Calculated properties

Within CHGNet 0.3.0 (machine-learned potential), In2V2O3S3 (space group C2) (+0.8% (001) biaxial strain) is found to have a volume of 18 Å³/atom.